Crystal; Method; Minimum bond length from adsorbed-species oxygen to surface ruthenium [Å]; Minimum bond length from adsorbed-species carbon to surface ruthenium [Å]; d(O–C) in the adsorbate [Å]; Adsorbate C–C bond length [Å]; max. C-F bond length (adsorbate) [Å]
CF2CO adsorbed on Ru(0001); rev-vdW-DF2; 2.08; 2.06; 1.30; 1.47; 1.41